Calculated properties

When a bilayer of GaSe-type GaInS2 (S-Ga-In-S from the bottom) on GaSe-type GaInS2 (S-In-Ga-S from the bottom) in AbbA BccB stacking (bottom-up stacking notation, uppercase anions) is calculated with rev-vdW-DF2 with spin-orbit coupling (remark: not checked against measurements), the valence band edge E_v relative to the upper vacuum level (at fractional position 0.17 along the line from Γ to K) is -6.438 eV, the proportion of the valence-band-edge state localised in layer 1 from the bottom is 50 %, the proportion of the valence-band-edge state localised in layer 2 from the bottom is 50 %, the CBM energy at the Γ point referenced to the top-surface vacuum level is -5.010 eV, the proportion of the conduction-band-edge state localised in layer 1 from the bottom is 48 % and the proportion of the conduction-band-edge state localised in layer 2 from the bottom is 52 %.

When the germanium–beryllium complex (Ge(C)–Be(C)) in C in Fd-3m, #227 (charge -1, spin 1/2, about C3v symmetry, nucleus: C with 4 C at 1.54 to 1.56 Å, 4.22 Å from the atom with the most spin, mean of 3 alike) is calculated with r2SCAN on HSE06 geometries, the spin-up minus spin-down electron count in the atom's Voronoi cell is 0.004 electrons.

We ran LAK on r2SCAN geometries on an O atom (bonded to 3 In, 1 Ga and 1 Zn at 1.96 to 2.47 Å) in amorphous InGaZnO_x (In/Ga/Zn molar ratio 3/2/1) (melt-quench model no. 4, without defects) (remark: such values missed their lab check; a learned potential made the glass) and found that its C_Q(¹⁷O) is -2.40 MHz.

When an O atom (neighbours Ga at 1.85 Å (which has 4 O), Ga at 1.92 Å (4 O), In at 2.11 Å (5 O); 2.26 Å from the defect) at an O vacancy (charge +2; the missing O was bonded to 1 In and 2 Ga; nearest metals Ga at 2.0 Å, Ga at 2.3 Å, In at 2.5 Å, Ga at 2.9 Å and Ga at 3.1 Å) in indium gallium oxide (amorphous, 1 In per 2 Ga) is calculated with r2SCAN ΔSCF (remark: not checked against measurements; a learned potential made the glass; without the cell's charged background, about 0.2 eV higher per unit of positive charge), the O 1s XPS binding energy shift vs. the mean over O atoms in the defect-free film is 0.45 eV.